amorphous InGaZnO4, O atom (bonded to 1 In and 2 Ga; 2.91 Å from the defect) at an O vacancy (charge 0; the missing O was bonded to 2 In and 1 Ga; nearest metals Ga at 1.7 Å, In at 1.9 Å, In at 2.7 Å, In at 3.5 Å and In at 3.6 Å) by HSE06 on r2SCAN geometries (remark: such values missed their lab check; a learned potential made the glass) → quadrupole coupling C_Q of ¹⁷O 5.02 MHz